Computed values

Ir1 Sb1 Te1 [#198] was studied in G₀W₀@HSE06 with spin-orbit coupling, where its signed inversion gap at the G0W0 level (negative when bands are inverted) equals 1.76 eV.
Within G₀W₀@HSE06 with spin-orbit coupling, K1 Mg1 Sb1 [#129] is found to have a signed inversion gap at the G0W0 level (negative when bands are inverted) of 2.31 eV and an energy margin of the topological classification (G0W0) of 2.31 eV.